Ta2CaO6 in C2/m, no. 12, neutral antisite Ta on the Ca sublattice, 36-atom supercell; HSE06 hybrid DFT; calculated max. energy gap near EF 5.365 eV; calculated occupied-unoccupied gap 0.000 eV; vs measured: undoped Ta2CaO6 (phase not stated): band gap = 4.0 eV
SiC in P3m1, no. 156, Ir-on-Si substitution (site 5 of 5), 1 out of 20; DD-PBE0 (remark: doubtful); calculated max. energy gap near EF 0.686 eV; M_tot per cell 1 μB; largest single-site spin moment (m_max) 0.470 μB; vs measured: undoped SiC (phase not stated): band gap = 2.3 eV (298 K, one of two polymorphs)